DFT (r2SCAN) predicts that iron monoboride (FeB) (space group Pnma) (↑↓↑↓ spin order) (remark: doubtful) has a ΔE vs. the FM-start solution of 145.1 meV per Fe atom.

DFT (r2SCAN) predicts that Zr3TiSe8 (space group Immm) has an enthalpy of formation of -1.36 eV atom⁻¹.

SevenNet-l3i5 (machine-learned potential) predicts that AcCsSe2 (space group P63/mmc) has a lowest zone-center optical phonon frequency (negative if imaginary) of 19.90 1/cm.

DFT (r2SCAN) predicts that Cd2Zr3O8 (space group C2/m) (+1% biaxial strain in the (010) plane) has a strain energy Es of 1.773 meV per atom and a direction-averaged in-plane stress σip (positive for tension) of 2.214 GPa.